| Crystal | Symmetry | System | Theory | Remark | Result |
|---|---|---|---|---|---|
| orthorhombic Ta3N5 | - | Gd_Ta defect, 4c site, 6 nitrogen neighbours, average distance 2.08 Å, chemical potentials fixed at the pure-element values | rev-vdW-DF2 with HSE06 band edges | a lower state may be missing; the guest's 4f shell is frozen; not checked against measurements | defect formation energy E^f for a mid-gap Fermi level 1.40 eV; favored charge state for the Fermi level at the gap center -2 e |
| GaAl7N8 | Cm | Ba_Al defect, atomically ordered alloy, substitution at the 2a Wyckoff site, 4 neighbouring N atoms, average site–N distance 1.90 Å, atoms exchanged with the pure elements | rev-vdW-DF2 with HSE06 band edges | not converged with the cell's size; not checked against measurements | defect formation energy E^f for a mid-gap Fermi level 6.42 eV; favored charge state for the Fermi level at the gap center -1 e |
| MgAl2O4 spinel | Fd-3m | Si on Mg's site, with the pure elements as reservoirs | hybrid DFT (HSE06) | not checked against measurements | defect formation energy E^f for a mid-gap Fermi level 0.95 eV; favored charge state for the Fermi level at the gap center 2 e; charge-state +2 formation energy (E_F at the VB maximum) -6.23 eV; charge-state 0 formation energy (E_F at the VB maximum) 6.01 eV |
| rhombohedral BaTiO3 | - | In_Ti defect, Δμ_i = 0 for all elements, relative to the elemental phases | rev-vdW-DF2 with HSE06 band edges | not checked against measurements | defect formation energy E^f for a mid-gap Fermi level 5.55 eV; favored charge state for the Fermi level at the gap center -1 e |
| BiSbTe3 | P2/m | Al on Sb's site, an ordered alloy, with the pure elements as reservoirs | hybrid DFT (HSE06) | an unsure finite-size correction; not checked against measurements | defect formation energy E^f for a mid-gap Fermi level -0.70 eV; favored charge state for the Fermi level at the gap center 0.00 e; charge-state 0 formation energy (E_F at the VB maximum) -0.70 eV |
| MgZn7Se8 | F-43m | Ag_i defect, ordered structure, atoms exchanged with the bulk elements | hybrid DFT (HSE06) | a lower state may be missing; not checked against measurements | defect formation energy E^f for a mid-gap Fermi level 1.45 eV; favored charge state for the Fermi level at the gap center 1 e; charge-state +1 formation energy (E_F at the VB maximum) 0.20 eV |
| C-type La2O3 | - | Au_i defect, Δμ_i = 0 for all elements, relative to the elemental phases | rev-vdW-DF2 with HSE06 band edges | a lower state may be missing; not checked against measurements | defect formation energy E^f for a mid-gap Fermi level 2.98 eV; favored charge state for the Fermi level at the gap center 1 e |
| paraguanajuatite (Bi2Se3) | - | Pt_Bi defect, Δμ_i = 0 for all elements, relative to the elemental phases | hybrid DFT (HSE06) | a hybrid suits this metal reservoir poorly; not checked against measurements | defect formation energy E^f for a mid-gap Fermi level 0.67 eV; favored charge state for the Fermi level at the gap center 1 e; charge-state +1 formation energy (E_F at the VB maximum) 0.25 eV; charge-state -1 formation energy (E_F at the VB maximum) 1.68 eV |
| HfZrO4 | P2_1 | Cr_i defect, ordered structure, atoms exchanged with the bulk elements | hybrid DFT (HSE06) | a lower state may be missing; a hybrid suits this metal reservoir poorly; not checked against measurements | defect formation energy E^f for a mid-gap Fermi level 1.33 eV; favored charge state for the Fermi level at the gap center 3 e; charge-state +4 formation energy (E_F at the VB maximum) -8.06 eV; charge-state +3 formation energy (E_F at the VB maximum) -7.28 eV; charge-state +2 formation energy (E_F at the VB maximum) -3.73 eV; charge-state +1 formation energy (E_F at the VB maximum) 0.35 eV |
| cubic ZnSe | - | Pd_Zn defect, Δμ_i = 0 for all elements, relative to the elemental phases | rev-vdW-DF2 with HSE06 band edges | not checked against measurements | defect formation energy E^f for a mid-gap Fermi level 2.42 eV; favored charge state for the Fermi level at the gap center 0.00 e |
| Ge4SeS3 | P-1 | Si_Ge defect, ordered alloy, site 2i, nearest neighbors S ×3, mean distance 2.44 Å, μ set to pure-element values | rev-vdW-DF2 with HSE06 band edges | not checked against measurements | defect formation energy E^f for a mid-gap Fermi level 0.39 eV; favored charge state for the Fermi level at the gap center 0.00 e |
| zinc-blende ZnS | F-43m | Zr on Zn's site, with the pure elements as reservoirs | hybrid DFT (HSE06) | a hybrid suits this metal reservoir poorly; not checked against measurements | defect formation energy E^f for a mid-gap Fermi level 0.16 eV; favored charge state for the Fermi level at the gap center 2 e; charge-state +2 formation energy (E_F at the VB maximum) -3.21 eV; charge-state +1 formation energy (E_F at the VB maximum) -1.51 eV; charge-state 0 formation energy (E_F at the VB maximum) 1.20 eV |
| InAlP2 | P-4m2 | Mg_i defect, Δμ_i = 0 for all elements, relative to the elemental phases | r2SCAN with HSE06 band edges | a lower state may be missing; not checked against measurements | defect formation energy E^f for a mid-gap Fermi level 1.01 eV; favored charge state for the Fermi level at the gap center 2 e |
| InAl3P4 | P-43m | Ar_i defect, ordered structure, atoms exchanged with the bulk elements | rev-vdW-DF2 with HSE06 band edges | a lower state may be missing; not checked against measurements | defect formation energy E^f for a mid-gap Fermi level 4.69 eV; favored charge state for the Fermi level at the gap center 0.00 e |
| Al4Sb3As | P-43m | C_i defect, ordered structure, atoms exchanged with the bulk elements | r2SCAN+rVV10 with HSE06 band edges | a lower state may be missing; not checked against measurements | defect formation energy E^f for a mid-gap Fermi level 3.89 eV; favored charge state for the Fermi level at the gap center 0.00 e |
| CuAu-ordered GaAlAs2 | P-4m2 | I_As defect, ordered structure, atoms exchanged with the bulk elements | r2SCAN with HSE06 band edges | not checked against measurements | defect formation energy E^f for a mid-gap Fermi level 1.96 eV; favored charge state for the Fermi level at the gap center 2 e |
| ferroelectric LiNbO3 | R3c | Ir_Nb defect, Δμ_i = 0 for all elements, relative to the elemental phases | rev-vdW-DF2 with HSE06 band edges | not checked against measurements | defect formation energy E^f for a mid-gap Fermi level 8.10 eV; favored charge state for the Fermi level at the gap center 0.00 e |
| Pb2ZrTiO6 | R3m | Ir_Ti defect, Δμ_i = 0 for all elements, relative to the elemental phases | hybrid DFT (HSE06) | a hybrid suits this metal reservoir poorly; not checked against measurements | defect formation energy E^f for a mid-gap Fermi level 7.70 eV; favored charge state for the Fermi level at the gap center -1 e; charge-state +3 formation energy (E_F at the VB maximum) 5.71 eV; charge-state +2 formation energy (E_F at the VB maximum) 5.71 eV; charge-state +1 formation energy (E_F at the VB maximum) 6.61 eV; charge-state 0 formation energy (E_F at the VB maximum) 7.91 eV |
| γ-InSe | - | Ag_i defect, Δμ_i = 0 for all elements, relative to the elemental phases | hybrid DFT (HSE06) | a lower state may be missing; not checked against measurements | defect formation energy E^f for a mid-gap Fermi level 0.73 eV; favored charge state for the Fermi level at the gap center 1 e; charge-state +1 formation energy (E_F at the VB maximum) 0.16 eV |
| GaAlSb2 | P-4m2 | Cd on Ga's site, an ordered alloy, with the pure elements as reservoirs | r2SCAN+rVV10 with HSE06 band edges | not checked against measurements | defect formation energy E^f for a mid-gap Fermi level 0.53 eV; favored charge state for the Fermi level at the gap center -1 e |
| FeSi-type RuSi | P213 | interstitial Ar, with the pure elements as reservoirs | hybrid DFT (HSE06) | an unsure finite-size correction; a lower state may be missing; not checked against measurements | defect formation energy E^f for a mid-gap Fermi level 12.98 eV; favored charge state for the Fermi level at the gap center 0.00 e; charge-state +2 formation energy (E_F at the VB maximum) 12.41 eV; charge-state +1 formation energy (E_F at the VB maximum) 12.67 eV; charge-state 0 formation energy (E_F at the VB maximum) 12.98 eV |
| zinc-blende GaSb | - | Be_Ga defect, Δμ_i = 0 for all elements, relative to the elemental phases | rev-vdW-DF2 with HSE06 band edges | an unsure finite-size correction; not checked against measurements | defect formation energy E^f for a mid-gap Fermi level 0.18 eV; favored charge state for the Fermi level at the gap center -1 e |
| Mg3CdTe4 | P-43m | Er_Cd defect, ordered structure, atoms exchanged with the bulk elements | r2SCAN+rVV10 with HSE06 band edges | the guest's 4f shell is frozen; not checked against measurements | defect formation energy E^f for a mid-gap Fermi level -1.57 eV; favored charge state for the Fermi level at the gap center 1 e |
| B-Nb2O5 | - | Er_Nb defect, Δμ_i = 0 for all elements, relative to the elemental phases | hybrid DFT (HSE06) | a hybrid suits this metal reservoir poorly; the guest's 4f shell is frozen; not checked against measurements | defect formation energy E^f for a mid-gap Fermi level 1.07 eV; favored charge state for the Fermi level at the gap center -2 e; charge-state 0 formation energy (E_F at the VB maximum) 2.06 eV; charge-state -2 formation energy (E_F at the VB maximum) 5.15 eV |